Computed values

At the DFT-PBEsol level, tetragonal CuInSnTe4 in I-4, No. 82 shows a ΔHf of -0.16 eV atom⁻¹.
According to DFT-PBEsol, trigonal Sn2GeSi9 in P3m1, No. 156 (uniaxially strained by +2.4% along [0001]) has a lowest zone-center optical phonon frequency (negative if imaginary) of 38.26 cm-1.
According to PBEsol+DMFT, cubic Au3VTe4 in P-43m, No. 215 has a maximum long-time d-shell magnetic moment in the paramagnetic phase of 0.116 μB and an instantaneous d-shell moment (maximum over sites) of 1.915 μB.
At the DFT-r2SCAN level, tetragonal BaCa2Al in P4/mmm, No. 123 shows a mass density of 2.643 g/cm3, a ⟨dNN⟩ of 3.400 Å, a unit-cell edge length a of 3.830 Å, a c of 10.47 Å and an avg. NN distance at the Al site (8 neighbors) of 3.256 Å.
According to DFT-PBEsol, trigonal YTlGeCl6 in P312, No. 149 (remark: doubtful: two programs disagree under PBEsol) has an electron band mass of 3.42 m_0.
According to DFT-r2SCAN, tetragonal LaMo2Si2C in P4/mmm, No. 123 (uniaxially strained by +1.6% along [110]) has a mean lateral strain ε_lat of -0.441 %.
According to MACE-MPA-0 (machine-learned potential), orthorhombic PdNiSi2 in Pmn21, No. 31 has a bulk modulus B0 of 159 GPa.
According to DFT-PBEsol, tetragonal RbMgAgTe2 in I-4m2, No. 119 (uniaxially strained by +1% along [001]) (remark: without LO-TO splitting) has a maximum zone-center phonon frequency (no LO-TO splitting) of 254 cm-1.